DFT results

1. Sr2CaTcO6 [I4/m]: SevenNet-0 (machine-learned potential) mean atomic volume 14.1 Å³ per atom
2. Ni3Au2CuSn6 (10-10) surface [P-31m], 6.1 Å slab: SevenNet-l3i5 (machine-learned potential) E_surf 0.76 J m-2
3. NbPd14Al [P4/mmm], neutral interstitial O (O_{i}), simulation box of 32 atoms: r2SCAN maximum atomic displacement in the host lattice 0.311 angstrom
4. YPt2Pd3 [R-3m]: PET-OMAD-S (machine-learned potential) mean atomic volume 16.0 Å³ per atom
5. PbGe4 [Imm2]: r2SCAN theoretical density 6.321 g/cm^3, average distance from each atom to its closest neighbor 2.510 angstrom, a-axis lattice constant 4.174 angstrom, lattice parameter b 21.07 angstrom, unit-cell edge length c 5.946 angstrom, average distance d_avg from Ge to the 4 nearest atoms 2.545 angstrom
6. MgNi4P2 [P42/mnm], neutral antisite P on the Ni sublattice (P_{Ni}), simulation box of 28 atoms: v2-sregTM DOS near EF (about ±0.4 eV) 0.527 states/eV per atom
7. layered perovskite Sr2VO4: PBEsol+DMFT largest long-lived d-shell local moment in the paramagnetic state 0.690 μ_B, highest instantaneous on-site magnetic moment of the d electrons 1.576 μ_B, quasiparticle mass enhancement 1/Z 2.126
8. Y2Se3 [Fddd], (001) surface, 18.1 Å film: PBEsol calculated E_gap 1.30 eV
9. Ba2Mn2As2O [C2/m], F at the O position (F_{O}), substituted fraction x = 1/4: r2SCAN a-axis lattice constant 12.12 angstrom, lattice parameter b 4.207 angstrom, unit-cell edge length c 7.532 angstrom, average bond length at the dopant site (2 nearest neighbors) 2.307 angstrom, relative change in volume per atom 0.619 %
10. V2WSi5Ge [C2]: r2SCAN average distance d_avg from Si to the 10 nearest atoms 2.601 angstrom, average distance d_avg from Ge to the 10 nearest atoms 2.617 angstrom
11. HgZnSSe [Pm]: HSE06 mean atomic volume 24.4 Å³ per atom
12. LaCu2Ga3 [P6/mmm], neutral Cu interstitial (Cu_{i}), 36-atom supercell, referenced to the pure elements: r2SCAN+rVV10 (remark: doubtful: it includes the strain energy of another functional's geometry) ΔEf 2.13 eV
13. PdPtGe (100) surface [I-4m2], 9.9 Å slab: LDA DOS near EF (about ±0.2 eV) 0.451 states/eV per atom
14. Ti2InN MAX phase, Sn at the In position (Sn_{In}), substituted fraction x = 1/8: r2SCAN+SOC substitutional energy 0.13 eV
15. TaW5Mo [Fmm2]: HSE06 DOS near EF (about ±0.2 eV) 0.316 states/eV per atom
16. Cs2RbTcO4 [I-42m]: PBEsol maximum zone-centre vibrational frequency of the computational cell 784.1 cm^-1
17. Ti3Ta2NbGe4 [Amm2]: PET-OMat-S (machine-learned potential) mean atomic volume 16.4 Å³ per atom
18. Co2PdNi [P-6m2], (11-20) surface, 6.4 Å film: r2SCAN E_surf 1.97 J m-2
19. La2NiTiO6 (11-20) surface [R-3], 11.1 Å slab: HSE06 (remark: not the ground state) net magnetization 0.20 Bohr magnetons per atom
20. Ca2AgGaSe4 [I-42m]: LDA mean atomic volume 28.3 Å³ per atom
21. TiTa [Cmmm]: PET-OMat-S (machine-learned potential) mean atomic volume 17.7 Å³ per atom
22. BaPt2Zn4 [P42/mnm], (100) surface, 3.9 Å film: r2SCAN+D3(BJ) calculated E_gap 0.00 eV
23. Sc2Ag2C (10-11) surface [R-3m], 11.2 Å slab: PET-OMAD-S (machine-learned potential) (remark: doubtful: the cells may differ in a second way, such as a distortion that only some of them made, so their differences needn't come from the stated change) E_surf 0.88 J m-2
24. Y2CoS2Te2O14 [P-1], La at the Y position (La_{Y}), substituted fraction x = 1/4: r2SCAN+rVV10 cell spin magnetic moment 6 μ_B, maximum local spin moment 2.644 μ_B